Computed values

ωB97M-V//ωB97X-D3(BJ) run on gaseous WOI, name: iodooxotungsten (remark: a ground state's spin is unsure) finished: W 6s AO contribution to the excess-electron MO (optimized anion) = 61 %, W 5d AO contribution to the excess-electron MO (optimized anion) = 28 %, O 2p AO contribution to the excess-electron MO (optimized anion) = 4 %, fraction of the relaxed anion's excess-electron orbital outside the occupied free-atom shells = 4 %, r_rms of the extra electron's orbital in the relaxed anion = 2.0 angstrom